Calculated properties

Task: estimate the r²SCAN result for an O atom (bonded to 1 In, 1 Ga and 2 Zn; 3.02 Å from the defect) at an O vacancy holding one H (charge -1; as H on metal; the missing O was bonded to 1 In and 2 Ga; nearest metals Ga at 1.6 Å, In at 1.6 Å, Ga at 2.2 Å, In at 3.1 Å and Ga at 3.6 Å) in amorphous InGaZnO$_{4}$ quenched at 3 K/ps (remark: such values missed their lab check; a learned potential made the glass; metals trap two of the electrons, and in HSE06 such forms are almost never as stable as charge +1).
Answer: quadrupole coupling C_Q of ¹⁷O 3.50 MHz and field-gradient asymmetry η 0.68